Relaxed structures from a DFT study of Nb at the Σ13 (31-40)[0001] symmetric tilt grain boundary in hcp Ru

They can include metastable forms and reference structures, such as a clean host or a free molecule. Learned potentials proposed many of the starting structures, and made any amorphous part.

A slab (NbRu143, net moment 2.3 μB), relaxed in r2SCAN with the first 24 atoms held:
144
Lattice="8.5247 0 0 4.2623 9.7498 0 0 0 35.93" pbc="T T F"
Ru 5.33 7.684 16.009
Ru 9.592 7.684 16.009
Ru 3.198 2.045 16.14
Ru 7.461 2.045 16.14
Ru 1.067 0.569 16.972
Ru 5.33 0.569 16.972
Ru 3.198 4.705 17.089
Ru 7.461 4.705 17.089
Ru 5.33 3.214 17.297
Ru 9.592 3.214 17.297
Ru 3.198 7.139 17.406
Ru 7.461 7.139 17.406
Ru 3.198 2.265 18.526
Ru 7.461 2.265 18.526
Ru 5.33 8.091 18.634
Ru 9.592 8.091 18.634
Ru 7.461 9.581 18.842
Ru 11.723 9.581 18.842
Ru 5.33 5.447 18.957
Ru 9.592 5.447 18.957
Ru 3.198 6.922 19.791
Ru 7.461 6.922 19.791
Ru 5.33 2.812 19.922
Ru 9.592 2.812 19.922
Ru 5.328 7.522 6.5
Ru 9.591 7.522 6.5
Ru 3.197 1.688 6.7
Ru 7.46 1.688 6.7
Ru 1.067 0.05 7.06
Ru 5.329 0.05 7.06
Ru 3.198 4.258 7.247
Ru 7.46 4.258 7.247
Ru 5.329 2.834 7.649
Ru 9.591 2.834 7.649
Ru 3.196 6.952 7.862
Ru 7.459 6.952 7.862
Ru 5.33 5.445 8.273
Ru 9.592 5.445 8.273
Ru 7.46 9.542 8.494
Ru 11.722 9.542 8.494
Ru 5.329 8.072 8.981
Ru 9.591 8.072 8.981
Ru 3.198 2.462 9.142
Ru 7.46 2.462 9.142
Ru 1.067 0.968 9.569
Ru 5.329 0.968 9.569
Ru 3.198 5.078 9.764
Ru 7.461 5.079 9.764
Ru 5.329 3.585 10.224
Ru 9.591 3.585 10.224
Ru 7.46 7.688 10.482
Ru 11.723 7.688 10.482
Ru 5.329 6.185 10.864
Ru 9.592 6.185 10.864
Ru 3.198 0.563 11.079
Ru 7.46 0.562 11.079
Ru 5.329 8.826 11.578
Ru 9.591 8.826 11.578
Ru 3.198 3.193 11.772
Ru 7.46 3.193 11.772
Ru 1.067 1.683 12.152
Ru 5.329 1.683 12.152
Ru 3.198 5.81 12.367
Ru 7.46 5.81 12.367
Ru 5.329 4.322 12.873
Ru 9.591 4.322 12.872
Ru 7.46 8.441 13.09
Ru 11.722 8.441 13.09
Ru 5.329 6.936 13.441
Ru 9.591 6.936 13.441
Ru 3.198 1.294 13.648
Ru 7.46 1.294 13.648
Ru 5.329 9.572 14.222
Ru 9.592 9.572 14.222
Ru 3.198 3.932 14.377
Ru 7.46 3.932 14.377
Ru 1.067 2.425 14.73
Ru 5.33 2.424 14.73
Ru 3.198 6.528 14.931
Ru 7.46 6.528 14.931
Ru 5.329 5.077 15.479
Ru 9.592 5.077 15.479
Ru 7.461 9.199 15.753
Ru 11.723 9.198 15.753
Ru 3.198 4.325 20.173
Ru 7.46 4.326 20.174
Ru 1.067 0.205 20.454
Ru 5.33 0.206 20.454
Ru 3.198 1.654 20.999
Ru 7.461 1.657 21
Ru 5.329 7.303 21.199
Ru 9.592 7.303 21.199
Ru 7.46 8.811 21.557
Ru 11.722 8.811 21.553
Ru 5.33 4.698 21.71
Ru 9.591 4.698 21.71
Ru 3.198 6.173 22.282
Ru 7.46 6.17 22.283
Ru 1.068 2.065 22.49
Ru 5.329 2.065 22.49
Ru 3.198 3.57 22.849
Ru 7.46 3.568 22.846
Ru 5.329 9.197 23.058
Ru 9.592 9.197 23.058
Ru 3.198 0.936 23.569
Ru 7.461 0.936 23.559
Ru 5.327 6.56 23.776
Ru 9.594 6.56 23.776
Ru 7.46 8.063 24.155
Ru 11.722 8.068 24.165
Ru 5.322 3.957 24.364
Ru 9.599 3.957 24.364
Ru 3.198 5.436 24.838
Ru 7.46 5.439 24.84
Ru 1.067 1.319 25.066
Ru 5.33 1.319 25.066
Ru 3.199 2.816 25.449
Ru 7.461 2.818 25.438
Ru 5.328 8.464 25.703
Ru 9.592 8.464 25.703
Ru 3.199 0.203 26.163
Ru 7.461 0.214 26.167
Ru 5.339 5.853 26.358
Ru 9.582 5.853 26.359
Ru 7.46 7.342 26.798
Ru 11.723 7.351 26.801
Ru 5.365 3.174 26.966
Ru 9.554 3.175 26.966
Ru 7.46 4.675 27.412
Nb 3.198 4.699 27.596
Ru 1.064 0.566 27.654
Ru 5.334 0.565 27.654
Ru 3.197 2.021 28.073
Ru 7.46 2.079 28.096
Ru 5.319 7.705 28.284
Ru 9.602 7.705 28.284
Ru 7.461 9.134 28.678
Ru 11.722 9.161 28.684
Ru 5.394 4.963 28.926
Ru 9.526 4.964 28.925
Ru 7.46 6.605 29.239
Ru 3.199 6.629 29.301
Ru 5.318 2.643 29.434
Ru 9.605 2.644 29.434
